{"compound": "step Si3H8* + F* → SiH3SiH2SiH2* + HF* on tetragonal MoSi2(110) terminated by Mo/Si", "method": "harmonic transition-state theory on r2SCAN+rVV10//rev-vdW-DF2", "remark": "the same calculation in rev-vdW-DF2 missed its lab check on barriers; a bond is so stretched that an adsorbate may be little more than its pieces", "base-10 logarithm of the per-site reverse rate constant in s⁻¹ at 300 °C and unit coverages": 7.5}
{"compound": "otherwise H-terminated Si(110)", "system": "band of the rock of CH3 bonded to Ga (mixed with the bend of SiH bonded to three Si; the 3rd highest in wavenumber of 3 such; one mode per cell) at the reacting site after the step Ga(CH3)3(g) → Ga(CH3)2* + CH3* (at two bonded surface atoms (bare Si and bare Si)), 1.3 nm² cell", "method": "r2SCAN+rVV10", "remark": "the product may have lower forms", "vibrational frequency in the harmonic approximation [cm⁻¹]": 613, "harmonic frequency with H replaced by D [cm⁻¹]": 458}
{"compound": "amorphous mixed oxide of indium, gallium and zinc in the atomic proportions 3:1:1", "system": "In atom (bonded to 5 O; to 6 O without the defect; 2.63 Å from the defect) at an O vacancy holding one H (charge -1; as H on metal; the missing O was bonded to 4 In; nearest metals In at 2.1 Å, In at 2.1 Å, In at 2.5 Å, In at 2.6 Å and In at 2.8 Å)", "method": "DFT (r2SCAN)", "remark": "not checked against measurements; a learned potential made the glass; it may ionize in a larger cell; metals trap two of the electrons, and in HSE06 such forms are almost never as stable as charge +1; without the cell's charged background, about 0.2 eV higher per unit of positive charge; with the core hole its sign may differ", "In 1s BE shift (initial state only) vs. mean In BE of the defect-free film [eV]": 0.15, "initial-state indium 1s core-electron binding energy minus that of the same atom without the defect [eV]": 0.00}
{"compound": "rhombohedral LaAlO3", "space_group": "#167", "system": "F-H pair (F_{O}–H_{i}), charge 0, atom: F with 1 Al at 1.85 Å, 1 O at 2.34 Å and 3 La at 2.35 to 3.13 Å, part of the defect", "method": "HSE06 ΔSCF on r2SCAN geometries", "remark": "such values missed their lab check, which had only other elements", "F 1s XPS chemical shift vs. F on the O site (q = +1) [eV]": -1.08}
{"compound": "hydroxylated rutile SnO2(110) slab, 4.7 terminal OH and 4.7 μ-OH per nm²", "system": "N atom (in H3N2; bonded to 2 H and N; accepting an H bond from O, donating an H bond to O) of the adsorbed product of the step OH* + N2H4 → NHNH2* + H2O, coverage 0.78 per nm²", "method": "r2SCAN+rVV10", "remark": "the product may have lower forms", "N-H bond length (min) [Å]": 1.02, "length of the longest nitrogen–hydrogen bond [Å]": 1.03, "r(N-N) [Å]": 1.45, "H···acceptor distance of the hydrogen bond accepted from O [Å]": 1.46, "H···O distance of the donated hydrogen bond [Å]": 1.99, "vertical distance above the highest heavy atom of the adsorbate-free surface [Å]": 0.8}
{"compound": "the reaction Ir(MeCp)(cod)* → Ir(cyclo[CCH2CH2CHCHCH2CH2CH])(MeCp)* + H* on Ir(211) precovered with 5.5 H per nm²", "system": "1.82 nm² cell, cod: 1,5-cyclooctadiene", "method": "rev-vdW-DF2", "remark": "this method missed its lab check on clean surfaces' barriers; an adsorbate's ring lies on the surface, and has nearly left its metal; the barrier may be far too high, as the path may not begin at the reactant's lowest pose", "E_a from the adsorbed reactant [eV]": 0.64}
{"compound": "elementary step SiHCl3* → SiCl3* + H* on the Co/Si-terminated CoSi(100) surface precovered by 1.3 iPr-amd nm⁻²", "system": "1.56 nm² cell, iPr-amd: N,N'-diisopropylacetamidinate", "method": "harmonic transition-state theory on r2SCAN+rVV10//rev-vdW-DF2", "remark": "the same calculation in rev-vdW-DF2 missed its lab check on clean surfaces' barriers; the slab's lower magnetic state isn't used; may be too fast, as any rise to the separated fragments isn't counted", "log10 of the rate constant of the forward reaction in s⁻¹ at 200 °C": 8.4, "log10 of the rate constant of the forward reaction in s⁻¹ at 300 °C": 9.2, "log10 of the rate constant of the forward reaction in s⁻¹ at 400 °C": 9.7}
{"compound": "(CH3)3CNH2* decomposition to CH3C(CH2)(CH3)NH2* and H* on the (111) face of rhodium carrying 1.9 acetylacetonate groups per square nanometer", "system": "1.57 nm² cell, acac: acetylacetonate", "method": "r2SCAN+rVV10//rev-vdW-DF2", "remark": "the same calculation in rev-vdW-DF2 missed its lab check on clean surfaces' barriers; the slab's lower magnetic state isn't used", "E_a from the adsorbed reactant [eV]": 0.62}
{"compound": "N-terminated (10-11) surface of epsilon-phase TaN containing one Ni-on-Ta point defect at a depth of 0.9 Å", "method": "BEEF-vdW on rescaled rev-vdW-DF2 geometries", "remark": "the same calculation in rev-vdW-DF2 missed its lab check on pure metals; a host atom moved far off its site", "substitutional defect formation energy E_f (μ_Ni from ferromagnetic bulk Ni, μ_Ta from bulk Ta) [eV]": 1.83, "segregation energy relative to the equivalent site 3.3 Å below the surface (negative if this site is favored) [eV]": -1.23}
{"compound": "a-InGaO (In:Ga = 1:2)", "system": "O atom (bonded to 1 In and 3 Ga; to 3 Ga without the defect; 3.50 Å from the defect) at an O vacancy (charge 0; the missing O was bonded to 2 In and 1 Ga; nearest metals Ga at 1.6 Å, In at 1.7 Å, In at 2.7 Å, In at 2.9 Å and Ga at 3.4 Å)", "method": "DFT (r2SCAN)", "remark": "not checked against measurements; a learned potential made the glass; with the core hole its sign may differ", "O 1s BE shift (initial state only) vs. mean O BE of the defect-free film [eV]": 0.18, "initial-state oxygen 1s core-electron binding energy minus that of the same atom without the defect [eV]": 0.07}
{"compound": "a-InZnO (In:Zn = 1:5)", "system": "H atom (neighbours Zn at 1.62 Å (which has 3 O); nearest O at 2.46 and 2.76 Å; H at 1.50 Å) at two interstitial H from a split H2 (charge 0; as one H on metal and a hydroxyl; the metals nearest to either H are Zn at 1.6 Å, Zn at 2.4 Å, Zn at 2.5 Å, In at 2.6 Å and In at 2.7 Å)", "method": "HSE06 on r2SCAN geometries", "remark": "such values missed their lab check, which had only other elements; a learned potential made the glass; includes a lasting rearrangement of the glass", "C_Q(²H) [MHz]": 0.055, "EFG asymmetry parameter η": 0.42}
{"compound": "amorphous mixed oxide of indium, gallium and zinc in the atomic proportions 1:1:2", "system": "O atom (bonded to 2 In and 2 Zn; 2.66 Å from the defect) at an O vacancy with one H 2.1 Å away (charge -1; as H on metal; the missing O was bonded to 1 Ga and 3 Zn; the metals nearest to the vacant site are Ga at 1.5 Å, Zn at 1.7 Å, Zn at 1.8 Å, Zn at 2.0 Å and Zn at 3.3 Å)", "method": "DFT (r2SCAN)", "remark": "not checked against measurements; a learned potential made the glass; it may ionize in a larger cell; metals trap two of the electrons, and in HSE06 such forms are almost never as stable as charge +1; without the cell's charged background, about 0.2 eV higher per unit of positive charge; with the core hole its sign may differ", "O 1s BE shift (initial state only) vs. mean O BE of the defect-free film [eV]": 0.12, "initial-state oxygen 1s core-electron binding energy minus that of the same atom without the defect [eV]": -0.05}